Calculated properties

HSE06 run on RhGa2 in P4/mmm, with the lattice vectors of CoGa2 finished: calculated E_gap = 0.00 eV
PET-OMat-S (machine-learned potential) run on Zn2Pt3 in R-3m finished: ΔEf = -0.19 eV atom⁻¹
rev-vdW-DF2 run on TiReS4 in P-3m1, at 1 gigapascals finished: DOS near EF (about ±0.4 eV) = 0.630 states/eV per atom, maximum local spin moment = 0.001 Bohr magnetons
PET-OMat-S (machine-learned potential) run on Pd8Al in I4/mmm finished: ΔEf = -0.31 eV atom⁻¹
SevenNet-l3i5 (machine-learned potential) run on BaSrCu3O5 in C2/m, C2/m chemical order, 80% hetero-pairs finished: ΔEf = -1.44 eV atom⁻¹
PET-OMat-S (machine-learned potential) run on ordered LaIr2Ge0.5Si1.5 in P-4m2, (001) plane strained biaxially by -3.6% finished: V/N = 17.5 Å3/atom
HSE06+BSE run on CaGeS2O8 in R-3m finished: binding energy E_bind of the lowest momentum-direct exciton = 0.736 eV, first bright exciton energy EX = 4.537 eV, refractive index at 589 nm including excitonic effects = 1.946
PET-OMat-S (machine-learned potential) run on Pb4SnSe2Te3 in I4mm finished: V/N = 32.9 Å3/atom
HSEsol run on CaK2I4 in C2/m finished: calculated E_gap = 4.49 eV
SOGGA run on Ag2HfSe3 in C2/m (remark: doubtful: it includes the strain energy of another functional's geometry) finished: ΔEf = -0.60 eV atom⁻¹
mTASK run on Zr3TaC2N2 in R-3m, (0001) plane strained biaxially by +1% finished: DOS near EF (about ±0.2 eV) = 0.268 states/eV per atom
r2SCAN run on MgLi2SiTe4 in I-42m finished: calculated minimum direct band gap = 1.795 eV
SCAN run on SnGe12Pb3 in Pm (remark: doubtful: it includes the strain energy of another functional's geometry) finished: ΔEf = 0.12 eV atom⁻¹
PET-OMAD-S (machine-learned potential) run on wurtzite-stannite copper cadmium germanium sulfide in Pmn21, uniaxially strained by +1.6% along [001] finished: ΔE vs. the undeformed cell = 1.654 meV/atom, uniaxial stress (tension positive) = 1.726 GPa
r2SCAN run on MgAu2SnS4 in P-42m finished: V/N = 23.4 Å3/atom
r2SCAN run on LaAgSeSO8 in P3m1, (0001) plane strained biaxially by -2.4% finished: calculated minimum direct band gap = 3.211 eV
r2SCAN run on Cr7Ga in I4/mmm (remark: doubtful) finished: K0 = 114 GPa
r2SCAN+rVV10 run on PbCO3 (lead carbonate) in Pmmn (remark: doubtful: two programs disagree under rev-vdW-DF2) finished: conduction-band effective mass = 1.54 m_e
PET-OMat-S (machine-learned potential) run on CdScPdNi in P-43m finished: V/N = 16.8 Å3/atom
r2SCAN run on SrMoF6 in R-3 finished: V/N = 20.8 Å3/atom
PBEsol run on CuPtPd4Au2 in I4/mmm finished: calculated E_gap = 0.00 eV
r2SCAN run on ordered NbPdSi0.75Ge0.25 in Pm, ε = -3.6% along [010], all other strain components zero finished: DOS near EF (about ±0.4 eV) = 0.509 states/eV per atom, ΔE vs. the undeformed cell = 18.25 meV/atom, uniaxial stress (tension positive) = -10.91 GPa
HSE03 run on face-centered cubic Rn finished: calculated minimum direct band gap = 5.836 eV, direction-averaged hole mass mh (harmonic mean) = 1.577 m_e
PBEsol run on In3NAs2 in P3m1, at 3 gigapascals finished: calculated E_gap = 0.00 eV